[r2SCAN] Ru4 Sn1 V2 Zn1 (P4/mmm, tetragonal), (113)-oriented surface: work function Φ = 4.42 eV
[r2SCAN] Mg1 Si1 Y1 (P63/mmc, hexagonal), (10-14)-oriented surface: work function Φ = 3.73 eV
[r2SCAN] carborundum (P63/mmc, hexagonal), (0001)-oriented surface: work function Φ = 5.09 eV [experiment: SiC (6H, P63mc): work function = 4.5 eV (single crystal, (0001) face)]
[r2SCAN] B1 Nb6 Ta2 (Cmcm, orthorhombic), (151)-oriented surface: work function Φ = 4.28 eV
[r2SCAN] vanadium(IV) oxide(M1) (P21/c, monoclinic), (011)-oriented surface: work function Φ = 5.76 eV [experiment: VO2 (P21/c): work function = 4.81 eV]
[r2SCAN] Cu2 Li1 Sn1 (P63/mmc, hexagonal), (11-20)-oriented surface: work function Φ = 4.14 eV
[r2SCAN+rVV10] B3 Na1 Si1 (R-3m, rhombohedral), (0001)-oriented surface: work function Φ = 3.54 eV
[r2SCAN] O3 Ti1 V2 (P-3m1, trigonal), (10-10)-oriented surface: work function Φ = 3.59 eV
[r2SCAN] Na1 Pd3 Tl5 (P6/mmm, hexagonal), (0001)-oriented surface: work function Φ = 3.19 eV
[r2SCAN] tantalum heminitride (P42/mnm, tetragonal), (301)-oriented surface: work function Φ = 3.87 eV
[r2SCAN] tungsten monophosphide (P-6m2, hexagonal), (11-22)-oriented surface: work function Φ = 4.69 eV
[r2SCAN+rVV10] S6 Ta2 Zr1 (P-31m, trigonal), (0001)-oriented surface: work function Φ = 5.29 eV
[r2SCAN+rVV10] Al3 K1 P4 Sn1 (P3m1, trigonal), (11-20)-oriented surface: work function Φ = 4.18 eV
[r2SCAN+rVV10] Bi2 Sb2 Te1 (R-3m, rhombohedral), (01-15)-oriented surface: work function Φ = 4.25 eV
[r2SCAN] O6 Ru1 Sb2 (P42/mnm, tetragonal), (110)-oriented surface: work function Φ = 5.44 eV
[r2SCAN+rVV10] lanthanum diiodide (I4/mmm, tetragonal), (001)-oriented surface: work function Φ = 3.84 eV